Computed values

## Sc3Ti3P2As3Sb in #8
HSE06 results
V/N: 18.6 Å³ per atom

## Mg4CdZnS6 in #10, at 4 GPa
optB88-vdW results
electron effective mass m*: 0.30 m₀

## WCrCo in #74
r2SCAN results
DOS within ~0.2 eV of E_F: 0.946 states/eV per atom

## LuVNO in P4/mmm, +4.5% biaxial strain in the (001) plane
HSE06 results
length of lattice vector a: 3.400 Å
unit-cell parameter c: 4.422 Å
crystal density: 8.312 g/cm^3
mean nearest-neighbour (NN) spacing: 2.211 Å
shortest center-to-vertex distance in the O coordination polyhedron: 2.211 Å
maximum distance from O to its first-shell neighbors: 2.404 Å

## Cs2NiCl5 in #123
r2SCAN results
K_0: 14 GPa

## ZnNiO2 in #160, spins parallel
WC results
magnetic moment: 0.50 μB per atom

## HfZrI4Cl2 in #5, +2% biaxial strain in the (001) plane
r2SCAN+D3(BJ) results
maximum distance from Hf to its first-shell neighbors: 2.509 Å
out-of-plane strain normal to (001): -0.242 %

## Ga2AlN3 in #21
PET-OMat-S (machine-learned potential) results
K_0: 175 GPa